{"compound": "wurtzite gallium nitride", "system": "Ge_N, net spin moment: 1 μB for charge +4, 2 μB for charge +3, metastable defect configuration for charge +4", "method": "HISS", "remark": "it has rearranged away from the named sites; one charge is never the lowest (negative U); the same atoms are lower as another defect; the spin is unsure; a lower electronic state was found; such values missed their lab check", "E_em for electron capture at q = +4 (vertical, if radiative) [eV]": 1.34, "vertical photoionisation energy for hole release from charge state +4 [eV]": 2.72}
{"compound": "diamond cubic silicon", "space_group": "Fd3̄m, #227", "system": "Sn_Si–Siᵢ center, net spin moment: 1 μB for charge +1, 0 μB for charge 0, metastable defect configuration for charge +1", "method": "HSE06", "remark": "one charge is never the lowest (negative U); it has rearranged away from the named sites; the pair isn't bound at some charges; such energies were too low in their lab check", "E_em for electron capture at q = +1 (vertical, if radiative) [eV]": 0.22, "vertical optical ionization energy, electron to the conduction band, initial charge state 0 [eV]": 1.00, "photon energy of vertical emission on hole capture at charge 0, if radiative [eV]": 0.14, "vertical photoionisation energy for hole release from charge state +1 [eV]": 0.92}
{"compound": "ZB indium phosphide", "system": "Ga_P, spin state with total moment 3 μB for defect charge +1 and 2 μB for defect charge 0", "method": "HSE06", "remark": "the same atoms are lower as another defect; the spin is unsure; such energies were too low in their lab check", "E_em for electron capture at q = +1 (vertical, if radiative) [eV]": 0.56, "vertical optical ionization energy, electron to the conduction band, initial charge state 0 [eV]": 1.14, "photon energy of vertical emission on hole capture at charge 0, if radiative [eV]": 0.21, "vertical photoionisation energy for hole release from charge state +1 [eV]": 0.79}
{"compound": "beta-Si3N4", "space_group": "P63/m", "system": "vacancy of N next to a vacancy of Si, on the N site with 3 Si neighbours at a mean 1.73 Å, net spin 0 μB at charge -1 and 1 μB at charge -2, in a metastable form at charge -1", "method": "DD-r2SCAN", "remark": "a lower electronic state was found; one charge is never the lowest (negative U); such values missed their lab check", "E_em for electron capture at q = -1 (vertical, if radiative) [eV]": 5.57, "vertical optical ionization energy, electron to the conduction band, initial charge state -2 [eV]": 6.54, "photon energy of vertical emission on hole capture at charge -2, if radiative [eV]": 0.41, "vertical photoionisation energy for hole release from charge state -1 [eV]": 1.38}
{"compound": "quartz (silica)", "space_group": "P3₂21, #154", "system": "F_O, net spin moment: 1 μB for charge 0, 0 μB for charge -1, metastable defect configuration for charge 0", "method": "HSE06", "remark": "one charge is never the lowest (negative U); it has rearranged away from the named sites; such energies were too low in their lab check", "E_em for electron capture at q = 0 (vertical, if radiative) [eV]": 0.13, "vertical optical ionization energy, electron to the conduction band, initial charge state -1 [eV]": 5.92, "photon energy of vertical emission on hole capture at charge -1, if radiative [eV]": 1.90, "vertical photoionisation energy for hole release from charge state 0 [eV]": 7.69}
{"compound": "monoclinic hafnium oxide", "system": "Se_O, O site type: 3 × Hf at mean 2.08 Å, spin polarization 1 μB at q = +3 and 0 μB at q = +2", "method": "HSE06", "remark": "it has rearranged away from the named sites; one charge is never the lowest (negative U); such energies were too low in their lab check", "E_em for electron capture at q = +3 (vertical, if radiative) [eV]": 3.40, "vertical optical ionization energy, electron to the conduction band, initial charge state +2 [eV]": 5.56}
{"compound": "α-alumina", "space_group": "R3̄c, #167", "system": "Fe_Al, spin state with total moment 3 μB for defect charge +2 and 2 μB for defect charge +1", "method": "HISS", "remark": "such values missed their lab check", "E_em for electron capture at q = +2 (vertical, if radiative) [eV]": 7.87, "vertical photoionisation energy for hole release from charge state +2 [eV]": 1.58}
{"compound": "diamond-cubic Ge", "space_group": "Fd-3m", "system": "Ag on Ge's site, net spin 0 μB at charge +1 and 1 μB at charge 0", "method": "r2SCAN", "remark": "the spin is unsure; depends on the cell's size; such energies were too low in their lab check", "E_em for electron capture at q = +1 (vertical, if radiative) [eV]": 0.38, "vertical optical ionization energy, electron to the conduction band, initial charge state 0 [eV]": 0.43, "vertical photoionisation energy for hole release from charge state +1 [eV]": 0.07}
{"compound": "β-Ga2O3", "space_group": "C2/m", "system": "interstitial C, net spin 0 μB at charge 0 and 1 μB at charge -1, in a metastable form at charge 0", "method": "r2SCAN", "remark": "a lower electronic state was found; the host also self-traps holes; such energies were too low in their lab check", "photon energy of vertical emission on hole capture at charge -1, if radiative [eV]": 1.16}
{"compound": "4H-silicon carbide", "system": "v_C–v_C center, C(h) and C(k) sites, total magnetization 1 μ_B (q = +3) and 0 μ_B (q = +2)", "method": "HSE06", "remark": "the pair isn't bound at some charges; such energies were too low in their lab check", "E_em for electron capture at q = +3 (vertical, if radiative) [eV]": 2.09, "vertical photoionisation energy for hole release from charge state +3 [eV]": 1.05}
{"compound": "wurtzite AlN", "space_group": "P63mc", "system": "Be on Al's site next to a vacancy of Al, net spin 1 μB at charge +1 and 0 μB at charge 0, in a metastable form at charge +1", "method": "DD-r2SCAN", "remark": "the same atoms are lower as another defect; may be a broken-symmetry spin state; the spin is unsure; such values missed their lab check", "E_em for electron capture at q = +1 (vertical, if radiative) [eV]": 4.39, "vertical photoionisation energy for hole release from charge state +1 [eV]": 2.26}
{"compound": "bixbyite indium oxide", "space_group": "Ia3̄, #206", "system": "P_O, spin state with total moment 1 μB for defect charge +2 and 0 μB for defect charge +1", "method": "HSE06", "remark": "it has rearranged away from the named sites; one charge is never the lowest (negative U); such energies were too low in their lab check", "E_em for electron capture at q = +2 (vertical, if radiative) [eV]": 0.21, "vertical optical ionization energy, electron to the conduction band, initial charge state +1 [eV]": 1.86}
{"compound": "monoclinic ZrO2", "space_group": "P21/c", "system": "Ge on Zr's site, net spin 1 μB at charge +1 and 0 μB at charge 0", "method": "HISS", "remark": "such values missed their lab check", "E_em for electron capture at q = +1 (vertical, if radiative) [eV]": 3.64}
{"compound": "tetragonal hafnium silicate", "space_group": "I4₁/amd, #141", "system": "v_Hf, spin state with total moment 0 μB for defect charge 0 and 1 μB for defect charge -1", "method": "DD-r2SCAN", "remark": "a lower electronic state was found; one charge is never the lowest (negative U); such values missed their lab check", "E_em for electron capture at q = 0 (vertical, if radiative) [eV]": 1.06, "vertical photoionisation energy for hole release from charge state 0 [eV]": 7.53}
{"compound": "zinc-blende SiGe", "system": "B_Ge–v_Si center, ordered-alloy cell, N↑ − N↓ equivalent to 2 μB with defect charge -1 and 1 μB with defect charge -2", "method": "DD-r2SCAN", "remark": "the spin is unsure; the pair isn't bound at some charges; such values missed their lab check", "E_em for electron capture at q = -1 (vertical, if radiative) [eV]": 0.14, "vertical optical ionization energy, electron to the conduction band, initial charge state -2 [eV]": 0.39, "photon energy of vertical emission on hole capture at charge -2, if radiative [eV]": 0.70, "vertical photoionisation energy for hole release from charge state -1 [eV]": 0.96}
{"compound": "diamond (carbon)", "system": "v_C, spin state with total moment 3 μB for defect charge -1 and 2 μB for defect charge -2", "method": "HSE06", "remark": "such energies were too low in their lab check", "E_em for electron capture at q = -1 (vertical, if radiative) [eV]": 0.41, "vertical optical ionization energy, electron to the conduction band, initial charge state -2 [eV]": 0.60, "photon energy of vertical emission on hole capture at charge -2, if radiative [eV]": 4.69, "vertical photoionisation energy for hole release from charge state -1 [eV]": 4.88}